{"compound": "Si_2O≡Si dangling bond near the Si(001)/HfSiO₄ interface", "system": "0.6 Å into the Si from interface 2, the lower (001) face of Si against HfSiO4, total charge 0, reaction: Si-H + H′2 → Si-H′ + HH′", "method": "RPBE", "remark": "one path at one site in one model; the same calculation in HSE06 missed its lab check", "E_rel of the initial state (ref. charge-neutral passivated site alone and free H₂) [eV]": 0.57, "TS energy vs. isolated neutral passivated site + H₂(g) [eV]": 2.47, "E_final − [E(isolated neutral passivated site) + E(H₂, gas)] [eV]": 0.48}
{"compound": "a Ge dangling bond (backed by three Ge) near the interface of GeO2 on Ge(001)", "system": "1.5 Å into the Ge from interface 2, total charge 0, reaction: Ge-H + H′2 → Ge-H′ + HH′", "method": "RPBE", "remark": "one path at one site in one model; not checked against measurements", "E_rel of the initial state (ref. charge-neutral passivated site alone and free H₂) [eV]": 0.61, "TS energy vs. isolated neutral passivated site + H₂(g) [eV]": 2.27, "E_final − [E(isolated neutral passivated site) + E(H₂, gas)] [eV]": 0.63}